Computed values

crystal; space group; system; theory; remark; result
AlCl3(ads) → AlCl2(ads) + Cl(ads) on Al-terminated Al3Ti(110), CH3-precovered at 8.6 nm⁻²; -; simulation cell of 1.4 nm² in the surface plane; harmonic transition-state theory on RPBE//rev-vdW-DF2; "the surface itself rearranges; the layer rearranges into a lower form than its reference; an adsorbed state may be short-lived; the layer has a lower arrangement that the search missed; the barrier may be far too high, as the path may not begin at the reactant's lowest pose; counts from the reactant's rearranged layer; the top may be too high, as its layer is in a higher form than the reactant's; the layer is metastable; only an estimate, as no saddle converged; may be too fast, as any rise to the separated fragments isn't counted; the reactant is unbound in this method, so this means little"; "log10 of the forward rate constant in s⁻¹ (200 °C) -24.4; log10 of the forward rate constant in s⁻¹ (300 °C) -18.2; log10 of the forward rate constant in s⁻¹ (400 °C) -13.7"
normal spinel magnesium aluminum oxide; -; O-site S, growth conditions chosen to minimise the dopant's formation energy, chemical potentials of 0 eV (S) and -2.89 eV (O) referenced to the elements; r2SCAN with HSE06 band edges; not checked against measurements; "formation energy with Fermi level at valence band top (charge +2) -0.63 eV; formation energy with Fermi level at valence band top (charge +1) 0.74 eV; formation energy with Fermi level at valence band top (charge 0) 2.48 eV; formation energy with Fermi level in mid gap 2.48 eV"
HfO2:(Y,H) in the polar Pca2₁ phase, 6.25% cation-site Y and 3.12% anion-site H; -; fully relaxed at zero stress, one Hf30Y2O62H2 special quasirandom structure, uniform switching path that exchanges the polar and spacer layers; r2SCAN+rVV10; "not checked against measurements; another path to the same state is lower"; switching barrier 99.4 meV per formula unit
ordered Hf0.5Zr0.5O2; Pc; Ti-Al pair (Ti(Hf)–Al(Hf)), polar orthorhombic phase, Hf and Zr in alternate (001) planes, charge -2, spin 1/2, about C1 symmetry, nucleus: Zr with 7 O at 2.05 to 2.24 Å, 3.39 Å from the atom with the most spin; HSE06 hybrid DFT; not checked against measurements; "quadrupole coupling eQVzz/h of ⁹¹Zr 15.8 MHz; field-gradient asymmetry η 0.73"
SiCl3 adsorbed on Si-terminated PtSi(011) (axes b < a < c) precovered with 10.1 Pt per nm²; -; 1.58 nm² cell; rev-vdW-DF2; an adsorbed state may be short-lived; "net Bader charge on the adsorbate 0.17 e; work function change on adsorption 0.01 eV; highest harmonic wavenumber of the adsorbate 533 cm-1"
low-density non-crystalline InGaZnO4 (mass density 5.53 g/cm³); -; "O atom (bonded to 2 In and 1 Ga; 3.38 Å from the defect) at an O vacancy holding two H (charge 0; as two H on metals; the missing O was bonded to 3 In and 1 Ga; nearest metals Ga at 1.9 Å, In at 2.3 Å, In at 2.4 Å, In at 2.8 Å and Zn at 3.3 Å)"; r2SCAN meta-GGA; "such values missed their lab check; a learned potential made the glass; includes a lasting rearrangement of the glass"; "quadrupole coupling C_Q of ¹⁷O 5.08 MHz; field-gradient asymmetry η 0.69"
bare Cu(111); -; "I atom (bonded to 3 Cu of the surface; one of 3 alike) of reacted SbI3 (split into Sb (on Cu) and 3 × I (on Cu)), coverage 1.14 per nm²"; r2SCAN ΔSCF on r2SCAN+rVV10 geometries; "not checked against measurements; other products may be lower"; "core-level I 3d5/2 binding-energy shift (relative to I bonded to Sb in gaseous SbI3, after adding the adsorbate-free surface's work function) -1.91 eV; initial-state part of the I 3d5/2 shift (relative to I bonded to Sb in gaseous SbI3, after adding the adsorbate-free surface's work function) 0.43 eV; final-state (screening) part of the I 3d5/2 shift (relative to I bonded to Sb in gaseous SbI3, after adding the adsorbate-free surface's work function) -2.34 eV"
Ru(10-10) with adsorbed HBr and no other surface species or termination layer; -; coverage 1.09 per nm², reacted: split into Br (on Ru) and H (on Ru), 1 Br-H bond opened; rev-vdW-DF2; "the same calculation in r2SCAN+rVV10 missed its lab check; other products may be lower"; reactive adsorption energy from the gas (negative if exothermic) -2.63 eV
clean Si-Co-Si trilayer-terminated CoSi2(111); -; "Sn atom (in Cl2Sn; bonded to 2 Cl, and to Co of the surface) of reacted SnCl4 (split into Cl2Sn (on Co and Si) and 2 × Cl (on Co and Si)), areal coverage of 0.91 per square nanometer"; r2SCAN ΔSCF on r2SCAN+rVV10 geometries; "not checked against measurements; other products may be lower"; "core-level Sn 3d5/2 binding-energy shift (relative to Sn bonded to 4 Cl in gaseous SnCl4, after adding the adsorbate-free surface's work function) -3.81 eV; initial-state part of the Sn 3d5/2 shift (relative to Sn bonded to 4 Cl in gaseous SnCl4, after adding the adsorbate-free surface's work function) -1.18 eV; final-state (screening) part of the Sn 3d5/2 shift (relative to Sn bonded to 4 Cl in gaseous SnCl4, after adding the adsorbate-free surface's work function) -2.63 eV"
disilicon dinitride oxide (Si2N2O); Cmc2_1; N-C pair (N(O)–C(N)), charge +2, C1 symmetry, local vibrational mode: the highest of 2, mainly a stretch of N-C; r2SCAN meta-GGA; -; "share of the mode's kinetic energy (on the defect's C) 0.56; share of the mode's kinetic energy (on the defect's N) 0.42; share of the mode's kinetic energy (on a Si 1.77 Å from the defect's N) 0.02"
lone Ru adatom at a step of Ni(100) whose edge runs along a close-packed row; -; -; transition-state theory on r2SCAN+rVV10 with RPBE's prefactor; "this method missed its lab check on barriers; the adatom is metastable, as it's lower once it enters or rearranges the surface"; "rate per path of descending the step by a hop (25 °C) 9.6e-13 s⁻¹; rate per path of descending the step by a hop (100 °C) 8.1e-08 s⁻¹; rate per path of descending the step by a hop (250 °C) 0.033 s⁻¹; rate per path of descending the step by a hop (400 °C) 42 s⁻¹"
surface step IrCl(CO)3(ads) → IrCl(CO)2(ads) + CO(ads) on Al/Ir-terminated IrAl(110) with a preadsorbed CH3 coverage of 5.9 nm⁻²; -; simulation cell of 1.02 nm² in the surface plane; harmonic transition-state theory on optB88-vdW//rev-vdW-DF2; "the same calculation in rev-vdW-DF2 missed its lab check on clean surfaces' barriers; may be too fast, as any rise to the separated fragments isn't counted"; "log10 of the forward rate constant in s⁻¹ (200 °C) 8.4; log10 of the forward rate constant in s⁻¹ (300 °C) 9.2; log10 of the forward rate constant in s⁻¹ (400 °C) 9.7; log10 of the reaction probability per collision from the gas (300 °C, if the layer doesn't block it) 0.0"
regular Si-Si bond with added H and F near the interface of nitrided SiO2 on Si(001); -; Si side of interface 1, d = 1.2 Å; HSE06 hybrid DFT; "one site in one model; not checked against measurements"; "binding energy (positive if bound) relative to a free H atom and a free F atom (charge 0 before and after) 6.84 eV; binding energy (positive if bound) relative to a free H atom and a free F atom (Fermi level at the VBM of Si) 6.84 eV; binding energy (positive if bound) relative to a free H atom and a free F atom (Fermi level at mid-gap of Si) 6.84 eV; binding energy (positive if bound) relative to a free H atom and a free F atom (Fermi level at the CBM of Si) 6.84 eV"
Ru2Al3; I4/mmm; free-standing 1.09 nm diameter [110] nanowire, 30 atoms per repeat, as Al18Ru12; PBEsol on rescaled r2SCAN geometries; this method missed its lab check on elements' work functions; work function 4.17 eV
silicon (Si); -; N-As pair (N(i)–As(Si)), N↑ − N↓ equivalent to 1 μB at q = +1 and 0 μB at q = 0; r2SCAN meta-GGA; "one charge is never the lowest (negative U); one charge would lose its carrier to a band; this method missed its lab check"; "transition level above valence band (+1/0) -0.10 eV; transition level below conduction band (+1/0) 0.87 eV"
a single Ta adatom on Al(100); -; -; r2SCAN+rVV10; "this method missed its lab check on metal adatoms; a lower site may have been missed; probably depends on the cell's size; one such structure, met by chance"; adsorption energy from the free atom, once it has entered or rearranged the surface -7.752 eV
solid Ru(C11H17)(C7H5F6) (C11H17 has SMILES CCc1c(C)c(C)[c-](C)c1C, C7H5F6 has SMILES C=C(C=C([CH2-])C(F)(F)F)C(F)(F)F); -; crystalline molecular solid of P21 symmetry, 2 formula units per primitive unit cell; r2SCAN-D4//rev-vdW-DF2; the same calculation in rev-vdW-DF2 missed its lab check on differences between like compounds; sublimation enthalpy at 298 K 95.5 kJ/mol
low-cristobalite SiO2(101) carrying 4.9 single (Q³) SiOH groups per 100 Å²; -; "reaction O-Sn(iPr)(NMe2)2* + NH3 → O-Sn(iPr)(NH2)(NMe2)* + HNMe2 (co-reactant's ligand exchange; following O-H* + Sn(iPr)(NMe2)3 → O-Sn(iPr)(NMe2)2* + HNMe2; the grafted Sn is bonded to one O of the surface), periodic cell with a 1.63 nm² cross section"; r2SCAN+rVV10; -; "length of the new Sn-N bond in the product 2.04 Å; length of the new H-O bond in the product 1.00 Å"
amorphous Ga-Zn oxide (Ga:Zn = 5:1); -; "O atom (bonded to 2 Ga and 1 Zn; 1.72 Å from the defect) at an O vacancy holding two H (charge +2; as one H on metal and a hydroxyl; the missing O was bonded to 3 Ga; nearest metals Ga at 1.9 Å, Ga at 2.0 Å, Ga at 2.1 Å, Zn at 3.0 Å and Ga at 3.1 Å)"; r2SCAN meta-GGA; "such values missed their lab check; a learned potential made the glass"; "quadrupole coupling C_Q of ¹⁷O 4.31 MHz; field-gradient asymmetry η 0.87"
non-crystalline In–Ga–Zn oxide with [In]:[Ga]:[Zn] = 1:1:4; -; "O atom (bonded to 1 In, 1 Ga and 1 Zn; 2.86 Å from the defect) at an O vacancy holding one H (charge -1; as H on metal; the missing O was bonded to 1 In and 3 Zn; nearest metals Zn at 1.7 Å, Zn at 1.9 Å, Zn at 2.0 Å, In at 2.4 Å and Zn at 3.6 Å)"; HSE06 on r2SCAN geometries; "such values missed their lab check; a learned potential made the glass; it may ionize in a larger cell; metals trap two of the electrons, and in HSE06 such forms are almost never as stable as charge +1; includes a lasting rearrangement of the glass"; quadrupole coupling C_Q of ¹⁷O 4.87 MHz
zirconium disilicide (ZrSi2); Cmcm; cleavage along the (001) plane, C49 structure with c < a < b, symmetric mixed termination of Zr and Si, cut through a 1.83 Å interlayer gap; PBEsol on rescaled r2SCAN geometries; not checked against measurements; "relaxed work of separation (both faces together, in the 1×1 cell) 3.40 J/m²; rigid work of separation (both faces together, unrelaxed) 3.68 J/m²; peak traction (in rigid separation, estimated at r2SCAN's peak opening) 30.9 GPa"
gallium(III) phosphide (GaP); F-43m; lattice Ga atom given an initial recoil energy, E_recoil = 13.1 eV, single run, T = 0 K, N = 144 atoms, CN = 4 (P), PKA direction [0.27 -0.77 1], 48° off the PKA→P bond vector, impact parameter b = 0.9 Å to Ga 3.8 Å ahead; r2SCAN molecular dynamics; -; "kinetic energy of the struck atom (at 60.68 fs) 2.45 eV; kinetic energy of the struck atom (at 90.62 fs) 0.91 eV; kinetic energy of the struck atom (at 132.36 fs) 0.24 eV; kinetic energy of the struck atom (at 194.98 fs) 0.05 eV; kinetic energy of the struck atom (at 294.11 fs) 0.03 eV; kinetic energy of the struck atom (at 434.98 fs) 0.11 eV"
O-deficient site (V_O) with added N close to the a-Al2O3/a-In3GaZn2O8 interface; -; depth in a-In3GaZn2O8 = 2.6 Å, relative to interface 1; HISS; "one site in one model; the defect moves or rebonds away from this site; a lower structure may be missing; includes a wider rearrangement of the stack; an unsure charge correction; not checked against measurements"; "binding energy (positive if bound) relative to a free N atom (Fermi level at the VBM of amorphous In3GaZn2O8) 9.64 eV; binding energy (positive if bound) relative to a free N atom (Fermi level at mid-gap of amorphous In3GaZn2O8) 4.86 eV"
free h-BN monolayer in vacuum; -; one impact of a neutral 25 eV Ar atom, incident along the normal, aimed at a point 0.1 Å from the middle of the widest gap between the top atoms, on a line that passes 1.35 Å from N at the top and 1.38 Å from B at the top, slab at 0 K, at the moment of the greatest force on the projectile; PBEsol on r2SCAN geometries; "not checked against measurements; one trajectory, not a mean"; potential energy (relative to the slab at rest and the projectile far away) 12.08 eV